Calculated properties

an isolated pair of neutral Ca and Mn atoms (lowest electronic state found, the interaction energy over the bare nuclei's repulsion) was studied in scalar-relativistic r2SCAN (remark: not checked against measurements), where its ratio of the interatomic potential to the unscreened nuclear Coulomb repulsion at 0.2 Å equals 0.263, its ratio of the interatomic potential to the unscreened nuclear Coulomb repulsion at 0.25 Å equals 0.205, its ratio of the interatomic potential to the unscreened nuclear Coulomb repulsion at 0.3 Å equals 0.160, its ratio of the interatomic potential to the unscreened nuclear Coulomb repulsion at 0.35 Å equals 0.125, its ratio of the interatomic potential to the unscreened nuclear Coulomb repulsion at 0.4 Å equals 0.0993 and its ratio of the interatomic potential to the unscreened nuclear Coulomb repulsion at 0.45 Å equals 0.0807.

an isolated H⁰–S⁰ atom pair (lowest-lying state found, rV(r)/(Z_1Z_2) in atomic units) was studied in scalar-relativistic r2SCAN (remark: not checked against measurements), where its ratio of the interatomic potential to the unscreened nuclear Coulomb repulsion at 0.05 Å equals 0.723, its ratio of the interatomic potential to the unscreened nuclear Coulomb repulsion at 0.07 Å equals 0.650, its ratio of the interatomic potential to the unscreened nuclear Coulomb repulsion at 0.1 Å equals 0.558, its ratio of the interatomic potential to the unscreened nuclear Coulomb repulsion at 0.125 Å equals 0.493, its ratio of the interatomic potential to the unscreened nuclear Coulomb repulsion at 0.15 Å equals 0.437 and its ratio of the interatomic potential to the unscreened nuclear Coulomb repulsion at 0.2 Å equals 0.352.

an isolated Cu⁰–Zr⁰ atom pair (lowest-lying state found, rV(r)/(Z_1Z_2) in atomic units) was studied in scalar-relativistic r2SCAN (remark: not checked against measurements; r2SCAN's free Zr atom has a configuration that isn't the lowest in CCSD(T)), where its ratio of the interatomic potential to the unscreened nuclear Coulomb repulsion at 1.5 Å equals 0.000897, its ratio of the interatomic potential to the unscreened nuclear Coulomb repulsion at 1.6 Å equals 0.000553, its ratio of the interatomic potential to the unscreened nuclear Coulomb repulsion at 1.8 Å equals 0.000134, its ratio of the interatomic potential to the unscreened nuclear Coulomb repulsion at 2 Å equals -0.000106 and its ratio of the interatomic potential to the unscreened nuclear Coulomb repulsion at 2.2 Å equals -0.000238.

Within scalar-relativistic r2SCAN, an isolated Mg⁰–Mo⁰ atom pair (lowest-lying state found, rV(r)/(Z_1Z_2) in atomic units) (remark: not checked against measurements) is found to have a ratio of the interatomic potential to the unscreened nuclear Coulomb repulsion at 1.8 Å of 0.00126, a ratio of the interatomic potential to the unscreened nuclear Coulomb repulsion at 2 Å of 0.000733, a ratio of the interatomic potential to the unscreened nuclear Coulomb repulsion at 2.2 Å of 0.000310, a ratio of the interatomic potential to the unscreened nuclear Coulomb repulsion at 2.4 Å of 4.28e-05, a ratio of the interatomic potential to the unscreened nuclear Coulomb repulsion at 2.6 Å of -0.000110 and a ratio of the interatomic potential to the unscreened nuclear Coulomb repulsion at 2.8 Å of -0.000184.

Within scalar-relativistic r2SCAN, an isolated Ar⁰–Cu⁰ atom pair (lowest-lying state found, rV(r)/(Z_1Z_2) in atomic units) (remark: not checked against measurements) is found to have a ratio of the interatomic potential to the unscreened nuclear Coulomb repulsion at 0.5 Å of 0.0668, a ratio of the interatomic potential to the unscreened nuclear Coulomb repulsion at 0.6 Å of 0.0434, a ratio of the interatomic potential to the unscreened nuclear Coulomb repulsion at 0.7 Å of 0.0279, a ratio of the interatomic potential to the unscreened nuclear Coulomb repulsion at 0.8 Å of 0.0186, a ratio of the interatomic potential to the unscreened nuclear Coulomb repulsion at 0.9 Å of 0.0130 and a ratio of the interatomic potential to the unscreened nuclear Coulomb repulsion at 1 Å of 0.00922.

an isolated Be⁰–Br⁰ atom pair (lowest-lying state found, rV(r)/(Z_1Z_2) in atomic units) was studied in scalar-relativistic r2SCAN (remark: not checked against measurements), where its ratio of the interatomic potential to the unscreened nuclear Coulomb repulsion at 0.1 Å equals 0.484, its ratio of the interatomic potential to the unscreened nuclear Coulomb repulsion at 0.125 Å equals 0.419, its ratio of the interatomic potential to the unscreened nuclear Coulomb repulsion at 0.15 Å equals 0.363, its ratio of the interatomic potential to the unscreened nuclear Coulomb repulsion at 0.2 Å equals 0.277, its ratio of the interatomic potential to the unscreened nuclear Coulomb repulsion at 0.25 Å equals 0.218 and its ratio of the interatomic potential to the unscreened nuclear Coulomb repulsion at 0.3 Å equals 0.178.

an isolated Y⁰–Tl⁰ atom pair (lowest-lying state found, rV(r)/(Z_1Z_2) in atomic units) was studied in scalar-relativistic r2SCAN (remark: not checked against measurements), where its ratio of the interatomic potential to the unscreened nuclear Coulomb repulsion at 0.35 Å equals 0.0820, its ratio of the interatomic potential to the unscreened nuclear Coulomb repulsion at 0.4 Å equals 0.0647, its ratio of the interatomic potential to the unscreened nuclear Coulomb repulsion at 0.45 Å equals 0.0510, its ratio of the interatomic potential to the unscreened nuclear Coulomb repulsion at 0.5 Å equals 0.0404, its ratio of the interatomic potential to the unscreened nuclear Coulomb repulsion at 0.6 Å equals 0.0266 and its ratio of the interatomic potential to the unscreened nuclear Coulomb repulsion at 0.7 Å equals 0.0182.

Within scalar-relativistic r2SCAN, an isolated Si⁰–Cr⁰ atom pair (lowest-lying state found, rV(r)/(Z_1Z_2) in atomic units) (remark: not checked against measurements) is found to have a ratio of the interatomic potential to the unscreened nuclear Coulomb repulsion at 0.15 Å of 0.355, a ratio of the interatomic potential to the unscreened nuclear Coulomb repulsion at 0.2 Å of 0.271, a ratio of the interatomic potential to the unscreened nuclear Coulomb repulsion at 0.25 Å of 0.216, a ratio of the interatomic potential to the unscreened nuclear Coulomb repulsion at 0.3 Å of 0.174, a ratio of the interatomic potential to the unscreened nuclear Coulomb repulsion at 0.35 Å of 0.138 and a ratio of the interatomic potential to the unscreened nuclear Coulomb repulsion at 0.4 Å of 0.110.

an isolated Si⁰–Te⁰ atom pair (lowest-lying state found, rV(r)/(Z_1Z_2) in atomic units) was studied in scalar-relativistic r2SCAN (remark: not checked against measurements), where its ratio of the interatomic potential to the unscreened nuclear Coulomb repulsion at 0.6 Å equals 0.0462, its ratio of the interatomic potential to the unscreened nuclear Coulomb repulsion at 0.7 Å equals 0.0329, its ratio of the interatomic potential to the unscreened nuclear Coulomb repulsion at 0.8 Å equals 0.0230, its ratio of the interatomic potential to the unscreened nuclear Coulomb repulsion at 0.9 Å equals 0.0162, its ratio of the interatomic potential to the unscreened nuclear Coulomb repulsion at 1 Å equals 0.0117 and its ratio of the interatomic potential to the unscreened nuclear Coulomb repulsion at 1.1 Å equals 0.00864.

Within scalar-relativistic r2SCAN, an isolated Be⁰–Zr⁰ atom pair (lowest-lying state found, rV(r)/(Z_1Z_2) in atomic units) (remark: not checked against measurements; r2SCAN's free Zr atom has a configuration that isn't the lowest in CCSD(T)) is found to have a ratio of the interatomic potential to the unscreened nuclear Coulomb repulsion at 2.2 Å of -0.000856.

Within scalar-relativistic r2SCAN, an isolated Ag⁰–Pb⁰ atom pair (lowest-lying state found, rV(r)/(Z_1Z_2) in atomic units) (remark: not checked against measurements; lacks spin-orbit coupling, which matters here) is found to have a ratio of the interatomic potential to the unscreened nuclear Coulomb repulsion at 1.2 Å of 0.00302, a ratio of the interatomic potential to the unscreened nuclear Coulomb repulsion at 1.3 Å of 0.00212, a ratio of the interatomic potential to the unscreened nuclear Coulomb repulsion at 1.4 Å of 0.00147, a ratio of the interatomic potential to the unscreened nuclear Coulomb repulsion at 1.5 Å of 0.00101, a ratio of the interatomic potential to the unscreened nuclear Coulomb repulsion at 1.6 Å of 0.000687 and a ratio of the interatomic potential to the unscreened nuclear Coulomb repulsion at 1.8 Å of 0.000288.

an isolated Y⁰–Ru⁰ atom pair (lowest-lying state found, rV(r)/(Z_1Z_2) in atomic units) was studied in scalar-relativistic r2SCAN (remark: not checked against measurements), where its ratio of the interatomic potential to the unscreened nuclear Coulomb repulsion at 0.7 Å equals 0.0238, its ratio of the interatomic potential to the unscreened nuclear Coulomb repulsion at 0.8 Å equals 0.0165, its ratio of the interatomic potential to the unscreened nuclear Coulomb repulsion at 0.9 Å equals 0.0111, its ratio of the interatomic potential to the unscreened nuclear Coulomb repulsion at 1 Å equals 0.00735, its ratio of the interatomic potential to the unscreened nuclear Coulomb repulsion at 1.1 Å equals 0.00482 and its ratio of the interatomic potential to the unscreened nuclear Coulomb repulsion at 1.2 Å equals 0.00311.

Within scalar-relativistic r2SCAN, an isolated P⁰–Ar⁰ atom pair (lowest-lying state found, rV(r)/(Z_1Z_2) in atomic units) (remark: not checked against measurements) is found to have a ratio of the interatomic potential to the unscreened nuclear Coulomb repulsion at 0.45 Å of 0.105, a ratio of the interatomic potential to the unscreened nuclear Coulomb repulsion at 0.5 Å of 0.0867, a ratio of the interatomic potential to the unscreened nuclear Coulomb repulsion at 0.6 Å of 0.0624, a ratio of the interatomic potential to the unscreened nuclear Coulomb repulsion at 0.7 Å of 0.0475, a ratio of the interatomic potential to the unscreened nuclear Coulomb repulsion at 0.8 Å of 0.0372 and a ratio of the interatomic potential to the unscreened nuclear Coulomb repulsion at 0.9 Å of 0.0288.

Within scalar-relativistic r2SCAN, an isolated Br⁰–Ta⁰ atom pair (lowest-lying state found, rV(r)/(Z_1Z_2) in atomic units) (remark: not checked against measurements) is found to have a ratio of the interatomic potential to the unscreened nuclear Coulomb repulsion at 0.35 Å of 0.0831, a ratio of the interatomic potential to the unscreened nuclear Coulomb repulsion at 0.4 Å of 0.0647, a ratio of the interatomic potential to the unscreened nuclear Coulomb repulsion at 0.45 Å of 0.0513, a ratio of the interatomic potential to the unscreened nuclear Coulomb repulsion at 0.5 Å of 0.0410, a ratio of the interatomic potential to the unscreened nuclear Coulomb repulsion at 0.6 Å of 0.0257 and a ratio of the interatomic potential to the unscreened nuclear Coulomb repulsion at 0.7 Å of 0.0167.

an isolated pair of neutral K and Ta atoms (lowest electronic state found, the interaction energy over the bare nuclei's repulsion) was studied in scalar-relativistic r2SCAN (remark: not checked against measurements), where its ratio of the interatomic potential to the unscreened nuclear Coulomb repulsion at 0.3 Å equals 0.120, its ratio of the interatomic potential to the unscreened nuclear Coulomb repulsion at 0.35 Å equals 0.0934, its ratio of the interatomic potential to the unscreened nuclear Coulomb repulsion at 0.4 Å equals 0.0735, its ratio of the interatomic potential to the unscreened nuclear Coulomb repulsion at 0.45 Å equals 0.0579, its ratio of the interatomic potential to the unscreened nuclear Coulomb repulsion at 0.5 Å equals 0.0460 and its ratio of the interatomic potential to the unscreened nuclear Coulomb repulsion at 0.6 Å equals 0.0304.

an isolated Ar⁰–Hg⁰ atom pair (lowest-lying state found, rV(r)/(Z_1Z_2) in atomic units) was studied in scalar-relativistic r2SCAN (remark: not checked against measurements), where its ratio of the interatomic potential to the unscreened nuclear Coulomb repulsion at 2.2 Å equals 0.000249, its ratio of the interatomic potential to the unscreened nuclear Coulomb repulsion at 2.4 Å equals 0.000143, its ratio of the interatomic potential to the unscreened nuclear Coulomb repulsion at 2.6 Å equals 8.06e-05, its ratio of the interatomic potential to the unscreened nuclear Coulomb repulsion at 2.8 Å equals 4.33e-05, its ratio of the interatomic potential to the unscreened nuclear Coulomb repulsion at 3 Å equals 2.16e-05 and its ratio of the interatomic potential to the unscreened nuclear Coulomb repulsion at 3.25 Å equals 7.37e-06.

Within scalar-relativistic r2SCAN, an isolated Zn⁰–Au⁰ atom pair (lowest-lying state found, rV(r)/(Z_1Z_2) in atomic units) (remark: not checked against measurements) is found to have a ratio of the interatomic potential to the unscreened nuclear Coulomb repulsion at 1.4 Å of 0.00121, a ratio of the interatomic potential to the unscreened nuclear Coulomb repulsion at 1.5 Å of 0.000788, a ratio of the interatomic potential to the unscreened nuclear Coulomb repulsion at 1.6 Å of 0.000495, a ratio of the interatomic potential to the unscreened nuclear Coulomb repulsion at 1.8 Å of 0.000149, a ratio of the interatomic potential to the unscreened nuclear Coulomb repulsion at 2 Å of -1.19e-05 and a ratio of the interatomic potential to the unscreened nuclear Coulomb repulsion at 2.2 Å of -7.81e-05.

an isolated Cl⁰–Cs⁰ atom pair (lowest-lying state found, rV(r)/(Z_1Z_2) in atomic units) was studied in scalar-relativistic r2SCAN (remark: not checked against measurements), where its ratio of the interatomic potential to the unscreened nuclear Coulomb repulsion at 0.6 Å equals 0.0430, its ratio of the interatomic potential to the unscreened nuclear Coulomb repulsion at 0.7 Å equals 0.0304, its ratio of the interatomic potential to the unscreened nuclear Coulomb repulsion at 0.8 Å equals 0.0225, its ratio of the interatomic potential to the unscreened nuclear Coulomb repulsion at 0.9 Å equals 0.0172, its ratio of the interatomic potential to the unscreened nuclear Coulomb repulsion at 1 Å equals 0.0132 and its ratio of the interatomic potential to the unscreened nuclear Coulomb repulsion at 1.1 Å equals 0.0101.

an isolated pair of neutral Mg and Ba atoms (lowest electronic state found, the interaction energy over the bare nuclei's repulsion) was studied in scalar-relativistic r2SCAN (remark: not checked against measurements), where its ratio of the interatomic potential to the unscreened nuclear Coulomb repulsion at 3 Å equals 6.23e-05, its ratio of the interatomic potential to the unscreened nuclear Coulomb repulsion at 3.25 Å equals -5.21e-06 and its ratio of the interatomic potential to the unscreened nuclear Coulomb repulsion at 3.5 Å equals -2.89e-05.

an isolated Re⁰–Pt⁰ atom pair (lowest-lying state found, rV(r)/(Z_1Z_2) in atomic units) was studied in scalar-relativistic r2SCAN (remark: not checked against measurements), where its ratio of the interatomic potential to the unscreened nuclear Coulomb repulsion at 1 Å equals 0.00360.

Within scalar-relativistic r2SCAN, an isolated Li⁰–Ga⁰ atom pair (lowest-lying state found, rV(r)/(Z_1Z_2) in atomic units) (remark: not checked against measurements) is found to have a ratio of the interatomic potential to the unscreened nuclear Coulomb repulsion at 0.07 Å of 0.591, a ratio of the interatomic potential to the unscreened nuclear Coulomb repulsion at 0.1 Å of 0.495, a ratio of the interatomic potential to the unscreened nuclear Coulomb repulsion at 0.125 Å of 0.431, a ratio of the interatomic potential to the unscreened nuclear Coulomb repulsion at 0.15 Å of 0.377, a ratio of the interatomic potential to the unscreened nuclear Coulomb repulsion at 0.2 Å of 0.287 and a ratio of the interatomic potential to the unscreened nuclear Coulomb repulsion at 0.25 Å of 0.220.

a free pair of neutral zirconium atoms (lowest-lying state found, rV(r)/(Z_1Z_2) in atomic units) was studied in scalar-relativistic r2SCAN (remark: not checked against measurements), where its ratio of the interatomic potential to the unscreened nuclear Coulomb repulsion at 0.8 Å equals 0.0171 and its ratio of the interatomic potential to the unscreened nuclear Coulomb repulsion at 0.9 Å equals 0.0121.

Within scalar-relativistic r2SCAN, an isolated pair of neutral In and Ba atoms (lowest electronic state found, the interaction energy over the bare nuclei's repulsion) (remark: not checked against measurements) is found to have a ratio of the interatomic potential to the unscreened nuclear Coulomb repulsion at 1.4 Å of 0.00224, a ratio of the interatomic potential to the unscreened nuclear Coulomb repulsion at 1.5 Å of 0.00168, a ratio of the interatomic potential to the unscreened nuclear Coulomb repulsion at 1.6 Å of 0.00127, a ratio of the interatomic potential to the unscreened nuclear Coulomb repulsion at 1.8 Å of 0.000707, a ratio of the interatomic potential to the unscreened nuclear Coulomb repulsion at 2 Å of 0.000379 and a ratio of the interatomic potential to the unscreened nuclear Coulomb repulsion at 2.2 Å of 0.000188.

Within scalar-relativistic r2SCAN, an isolated pair of neutral Ge and Re atoms (lowest electronic state found, the interaction energy over the bare nuclei's repulsion) (remark: not checked against measurements) is found to have a ratio of the interatomic potential to the unscreened nuclear Coulomb repulsion at 0.8 Å of 0.0110 and a ratio of the interatomic potential to the unscreened nuclear Coulomb repulsion at 0.9 Å of 0.00751.

Within scalar-relativistic r2SCAN, an isolated K⁰–Ga⁰ atom pair (lowest-lying state found, rV(r)/(Z_1Z_2) in atomic units) (remark: not checked against measurements) is found to have a ratio of the interatomic potential to the unscreened nuclear Coulomb repulsion at 0.5 Å of 0.0662, a ratio of the interatomic potential to the unscreened nuclear Coulomb repulsion at 0.6 Å of 0.0425, a ratio of the interatomic potential to the unscreened nuclear Coulomb repulsion at 0.7 Å of 0.0287, a ratio of the interatomic potential to the unscreened nuclear Coulomb repulsion at 0.8 Å of 0.0205, a ratio of the interatomic potential to the unscreened nuclear Coulomb repulsion at 0.9 Å of 0.0151 and a ratio of the interatomic potential to the unscreened nuclear Coulomb repulsion at 1 Å of 0.0112.

an isolated Na⁰–Ba⁰ atom pair (lowest-lying state found, rV(r)/(Z_1Z_2) in atomic units) was studied in scalar-relativistic r2SCAN (remark: not checked against measurements), where its ratio of the interatomic potential to the unscreened nuclear Coulomb repulsion at 1.8 Å equals 0.00166, its ratio of the interatomic potential to the unscreened nuclear Coulomb repulsion at 2 Å equals 0.00100, its ratio of the interatomic potential to the unscreened nuclear Coulomb repulsion at 2.2 Å equals 0.000624, its ratio of the interatomic potential to the unscreened nuclear Coulomb repulsion at 2.4 Å equals 0.000391, its ratio of the interatomic potential to the unscreened nuclear Coulomb repulsion at 2.6 Å equals 0.000235 and its ratio of the interatomic potential to the unscreened nuclear Coulomb repulsion at 2.8 Å equals 0.000126.

an isolated Ru⁰–Re⁰ atom pair (lowest-lying state found, rV(r)/(Z_1Z_2) in atomic units) was studied in scalar-relativistic r2SCAN (remark: not checked against measurements), where its ratio of the interatomic potential to the unscreened nuclear Coulomb repulsion at 0.35 Å equals 0.0806, its ratio of the interatomic potential to the unscreened nuclear Coulomb repulsion at 0.4 Å equals 0.0630, its ratio of the interatomic potential to the unscreened nuclear Coulomb repulsion at 0.45 Å equals 0.0493, its ratio of the interatomic potential to the unscreened nuclear Coulomb repulsion at 0.5 Å equals 0.0386, its ratio of the interatomic potential to the unscreened nuclear Coulomb repulsion at 0.6 Å equals 0.0248 and its ratio of the interatomic potential to the unscreened nuclear Coulomb repulsion at 0.7 Å equals 0.0165.

an isolated H⁰–Hf⁰ atom pair (lowest-lying state found, rV(r)/(Z_1Z_2) in atomic units) was studied in scalar-relativistic r2SCAN (remark: not checked against measurements; lacks spin-orbit coupling, which matters here), where its ratio of the interatomic potential to the unscreened nuclear Coulomb repulsion at 1 Å equals 0.00842, its ratio of the interatomic potential to the unscreened nuclear Coulomb repulsion at 1.1 Å equals 0.00490, its ratio of the interatomic potential to the unscreened nuclear Coulomb repulsion at 1.2 Å equals 0.00216, its ratio of the interatomic potential to the unscreened nuclear Coulomb repulsion at 1.3 Å equals 2.79e-05 and its ratio of the interatomic potential to the unscreened nuclear Coulomb repulsion at 1.4 Å equals -0.00161.

Within scalar-relativistic r2SCAN, an isolated P⁰–Rh⁰ atom pair (lowest-lying state found, rV(r)/(Z_1Z_2) in atomic units) (remark: not checked against measurements) is found to have a ratio of the interatomic potential to the unscreened nuclear Coulomb repulsion at 1.8 Å of -0.000466 and a ratio of the interatomic potential to the unscreened nuclear Coulomb repulsion at 2 Å of -0.000643.

Within scalar-relativistic r2SCAN, an isolated Fe⁰–Se⁰ atom pair (lowest-lying state found, rV(r)/(Z_1Z_2) in atomic units) (remark: not checked against measurements) is found to have a ratio of the interatomic potential to the unscreened nuclear Coulomb repulsion at 0.6 Å of 0.0373, a ratio of the interatomic potential to the unscreened nuclear Coulomb repulsion at 0.7 Å of 0.0257, a ratio of the interatomic potential to the unscreened nuclear Coulomb repulsion at 0.8 Å of 0.0176, a ratio of the interatomic potential to the unscreened nuclear Coulomb repulsion at 0.9 Å of 0.0120, a ratio of the interatomic potential to the unscreened nuclear Coulomb repulsion at 1 Å of 0.00798 and a ratio of the interatomic potential to the unscreened nuclear Coulomb repulsion at 1.1 Å of 0.00542.

an isolated Be⁰–Ca⁰ atom pair (lowest-lying state found, rV(r)/(Z_1Z_2) in atomic units) was studied in scalar-relativistic r2SCAN (remark: not checked against measurements), where its ratio of the interatomic potential to the unscreened nuclear Coulomb repulsion at 0.3 Å equals 0.222, its ratio of the interatomic potential to the unscreened nuclear Coulomb repulsion at 0.35 Å equals 0.180, its ratio of the interatomic potential to the unscreened nuclear Coulomb repulsion at 0.4 Å equals 0.148, its ratio of the interatomic potential to the unscreened nuclear Coulomb repulsion at 0.45 Å equals 0.124, its ratio of the interatomic potential to the unscreened nuclear Coulomb repulsion at 0.5 Å equals 0.105 and its ratio of the interatomic potential to the unscreened nuclear Coulomb repulsion at 0.6 Å equals 0.0800.

Within scalar-relativistic r2SCAN, an isolated pair of neutral Ne and Se atoms (lowest electronic state found, the interaction energy over the bare nuclei's repulsion) (remark: not checked against measurements) is found to have a ratio of the interatomic potential to the unscreened nuclear Coulomb repulsion at 1.6 Å of 0.00145, a ratio of the interatomic potential to the unscreened nuclear Coulomb repulsion at 1.8 Å of 0.000978, a ratio of the interatomic potential to the unscreened nuclear Coulomb repulsion at 2 Å of 0.000630, a ratio of the interatomic potential to the unscreened nuclear Coulomb repulsion at 2.2 Å of 0.000337, a ratio of the interatomic potential to the unscreened nuclear Coulomb repulsion at 2.4 Å of 0.000172 and a ratio of the interatomic potential to the unscreened nuclear Coulomb repulsion at 2.6 Å of 8.18e-05.